Simulation summary

| Compound | System | Functional | Remark | Mean bond length ⟨r⟩ of the stretching bonds [Å] |
|---|---|---|---|---|
| α-cristobalite SiO2(101) with 4.9 single silanols per nm² | band of the Si-O stretch of OH bonded to Hf and Si (one mode per cell) at the reacting site after the step O-HfCl3* + H → O-HfCl2* + HCl (earlier: HfCl4 binds at O-H and loses Cl as HCl), 1.6 nm² cell | rev-vdW-DF2 | the product may have lower forms | 1.693 |